Computed values

* helium–titanium neutral-atom pair in isolation, lowest-energy electronic solution found, head-on encounter, energy as ECM: scalar-relativistic PBE0 (remark: not checked against measurements) distance of closest approach at 1 eV 1.575 Å, distance of closest approach at 3 eV 1.337 Å, distance of closest approach at 10 eV 1.070 Å, distance of closest approach at 30 eV 0.812 Å, distance of closest approach at 100 eV 0.547 Å, distance of closest approach at 300 eV 0.3666 Å
* an isolated pair of neutral Ga and Ba atoms, lowest electronic state found, head-on collision, by centre-of-mass energy: scalar-relativistic Hartree-Fock (remark: not checked against measurements) distance of closest approach at 1 eV 2.450 Å, distance of closest approach at 3 eV 2.207 Å, distance of closest approach at 10 eV 1.851 Å, distance of closest approach at 30 eV 1.512 Å, distance of closest approach at 100 eV 1.170 Å, distance of closest approach at 300 eV 0.904 Å
* chlorine–tin neutral-atom pair in isolation, lowest-energy electronic solution found, head-on encounter, energy as ECM: scalar-relativistic CCSD(T) (remark: not checked against measurements; less sure, as one determinant describes the pair poorly) distance of closest approach at 1000 eV 0.583 Å
* aluminum–copper neutral-atom pair in isolation, lowest-energy electronic solution found, head-on encounter, energy as ECM: scalar-relativistic ωB97M-V (remark: not checked against measurements) distance of closest approach at 1 eV 1.684 Å, distance of closest approach at 3 eV 1.576 Å, distance of closest approach at 10 eV 1.369 Å, distance of closest approach at 30 eV 1.127 Å, distance of closest approach at 100 eV 0.879 Å, distance of closest approach at 300 eV 0.671 Å
* iron–krypton neutral-atom pair in isolation, lowest-energy electronic solution found, head-on encounter, energy as ECM: scalar-relativistic CCSD(T) (remark: not checked against measurements) distance of closest approach at 30 eV 1.315 Å, distance of closest approach at 100 eV 1.029 Å, distance of closest approach at 300 eV 0.801 Å, distance of closest approach at 1000 eV 0.573 Å, distance of closest approach at 3000 eV 0.3965 Å
* zinc–tungsten neutral-atom pair in isolation, lowest-energy electronic solution found, head-on encounter, energy as ECM: scalar-relativistic r2SCAN (remark: not checked against measurements; lacks spin-orbit coupling, which matters here) distance of closest approach at 1 eV 2.057 Å, distance of closest approach at 3 eV 1.897 Å, distance of closest approach at 10 eV 1.644 Å, distance of closest approach at 30 eV 1.378 Å, distance of closest approach at 100 eV 1.103 Å
* bromine–lanthanum neutral-atom pair in isolation, lowest-energy electronic solution found, head-on encounter, energy as ECM: scalar-relativistic ωB97M-V (remark: not checked against measurements) distance of closest approach at 1000 eV 0.689 Å, distance of closest approach at 3000 eV 0.4856 Å
* strontium–tungsten neutral-atom pair in isolation, lowest-energy electronic solution found, head-on encounter, energy as ECM: scalar-relativistic LDA (remark: not checked against measurements; lacks spin-orbit coupling, which matters here) distance of closest approach at 1 eV 2.017 Å, distance of closest approach at 3 eV 1.870 Å, distance of closest approach at 10 eV 1.663 Å, distance of closest approach at 30 eV 1.446 Å, distance of closest approach at 100 eV 1.176 Å
* an isolated pair of neutral In and Tl atoms, lowest electronic state found, head-on collision, by centre-of-mass energy: scalar-relativistic LDA (remark: not checked against measurements) distance of closest approach at 300 eV 1.023 Å, distance of closest approach at 1000 eV 0.767 Å, distance of closest approach at 3000 eV 0.564 Å
* boron–tantalum neutral-atom pair in isolation, lowest-energy electronic solution found, head-on encounter, energy as ECM: scalar-relativistic LDA (remark: not checked against measurements; lacks spin-orbit coupling, which matters here) distance of closest approach at 1 eV 1.404 Å, distance of closest approach at 3 eV 1.346 Å, distance of closest approach at 10 eV 1.221 Å, distance of closest approach at 30 eV 1.036 Å, distance of closest approach at 100 eV 0.812 Å, distance of closest approach at 300 eV 0.609 Å
* helium–yttrium neutral-atom pair in isolation, lowest-energy electronic solution found, head-on encounter, energy as ECM: scalar-relativistic LDA (remark: not checked against measurements) distance of closest approach at 1 eV 1.719 Å, distance of closest approach at 3 eV 1.477 Å, distance of closest approach at 10 eV 1.198 Å, distance of closest approach at 30 eV 0.923 Å, distance of closest approach at 100 eV 0.643 Å, distance of closest approach at 300 eV 0.4379 Å
* calcium–zirconium neutral-atom pair in isolation, lowest-energy electronic solution found, head-on encounter, energy as ECM: scalar-relativistic PBE0 (remark: not checked against measurements) distance of closest approach at 1 eV 2.128 Å, distance of closest approach at 3 eV 1.907 Å, distance of closest approach at 10 eV 1.626 Å, distance of closest approach at 30 eV 1.360 Å, distance of closest approach at 100 eV 1.064 Å, distance of closest approach at 300 eV 0.814 Å